Si2N2O [Cmc21], vacancy of Si, charge +1, spin 1/2, about C1 symmetry, nucleus: Si with 1 O at 1.62 Å and 3 N at 1.72 to 1.73 Å, 4.3 Å from the atom with the most spin by DD-PBE0 on HSE06 geometries (remark: the state is in doubt; the isotropic part lacks core polarization) → Fermi-contact hyperfine coupling a for silicon-29 1.20 MHz, ²⁹Si anisotropic hyperfine parameter b (with A∥ = a + 2b) -0.14 MHz
4H-SiC, (Al_Si–H_i) defect complex, 4H polytype, charge -1, spin 1/2, on the quasi-cubic site of Si, about Cs symmetry, nucleus: Si with 4 C at 1.85 to 1.90 Å, 3.89 Å from the atom with the most spin, mean of 2 alike by PBEsol on HSE06 geometries (remark: this charge is never the stable one; the isotropic part lacks core polarization) → Fermi-contact hyperfine coupling a for silicon-29 -40.3 MHz, ²⁹Si anisotropic hyperfine parameter b (with A∥ = a + 2b) -4.24 MHz
quartz (SiO2) [P3221, #154], (As_Si–H_i) defect complex, charge +1, spin 1/2, about C1 symmetry, nucleus: Si with 4 O at 1.60 to 1.65 Å, 3.19 Å from the atom with the most spin by PBEsol on HSE06 geometries (remark: this charge is never the stable one; the isotropic part lacks core polarization) → Fermi-contact hyperfine coupling a for silicon-29 -17.5 MHz, ²⁹Si anisotropic hyperfine parameter b (with A∥ = a + 2b) -1.53 MHz
beta-Si3N4 [P63/m, #176], (P_Si–V_N) defect complex, charge -1, spin 1/2, on the N site with 3 Si at a mean 1.74 Å, about C1 symmetry, nucleus: Si with 4 N at 1.72 to 1.74 Å, 5.4 Å from the atom with the most spin by PBEsol on HSE06 geometries (remark: this charge is never the stable one; the isotropic part lacks core polarization) → Fermi-contact hyperfine coupling a for silicon-29 -34.3 MHz, ²⁹Si anisotropic hyperfine parameter b (with A∥ = a + 2b) -1.59 MHz
zinc-blende SiGe [F-43m], vacancy of Ge next to interstitial F, an ordered alloy, charge -2, spin 1/2, about Cs symmetry, nucleus: Si with 1 F at 1.62 Å and 3 Si at 2.33 to 2.34 Å, part of the defect, 4.12 Å from the atom with the most spin by DD-PBE0 on HSE06 geometries (remark: the isotropic part lacks core polarization) → Fermi-contact hyperfine coupling a for silicon-29 -0.54 MHz, ²⁹Si anisotropic hyperfine parameter b (with A∥ = a + 2b) -0.52 MHz
Si, Zn_Si center, charge 0, spin 1, about C3v symmetry, nucleus: Si with 1 Zn at 2.34 Å and 3 Si at 2.34 Å, 2.34 Å from the atom with the most spin by r2SCAN on HSE06 geometries (remark: the ground state is unsure; sensitive to the k-mesh; rough, as it's sensitive to the k-mesh; the isotropic part lacks core polarization) → Fermi-contact hyperfine coupling a for silicon-29 6.71 MHz, ²⁹Si anisotropic hyperfine parameter b (with A∥ = a + 2b) 0.77 MHz
α-Al2O3, (Si_Al–V_O) defect complex, charge -2, spin 1/2, about C1 symmetry, nucleus: Si with 1 O at 1.90 Å, part of the defect and with the most spin by DD-PBE0 on HSE06 geometries (remark: the isotropic part lacks core polarization) → Fermi-contact hyperfine coupling a for silicon-29 -781 MHz, ²⁹Si anisotropic hyperfine parameter b (with A∥ = a + 2b) -74.4 MHz
O1 Zn1, (Si_Zn–V_Zn) defect complex, charge +2, spin 1, about Cs symmetry, nucleus: Si with 4 O at 1.62 to 1.68 Å, part of the defect, 4.85 Å from the atom with the most spin by HSE06 hybrid DFT (remark: the isotropic part lacks core polarization) → Fermi-contact hyperfine coupling a for silicon-29 0.10 MHz, ²⁹Si anisotropic hyperfine parameter b (with A∥ = a + 2b) -0.11 MHz